MnBiFeRuO6 (space group R3); DFT (PBEsol) (remark: not the ground state; doubtful: the cell and its end members may not have kept one structure); energy of mixing from MnBiFe2O6 and MnBiRu2O6 in the R3 structure -22.56 meV/atom